Computed values

reaction Ru(dmbd)(CO)3* → Ru(CO)3* + dmbd* on Ru(10-15) precovered with 5.9 O per nm², 1.69 nm² cell, dmbd: 2,3-dimethylbutadiene by rev-vdW-DF2 (remark: this method missed its lab check on clean surfaces' barriers; the layer rearranges into a higher form than its reference, and a lower one may exist; the search may have missed a lower arrangement of the layer; a lower path, on which other bonds change too, may exist; the clean surface was searched harder than the layer; DFT didn't follow the whole path; it binds differently on the clean surface) => energy of the transition state less that on the clean surface, both relative to the gas 2.21 eV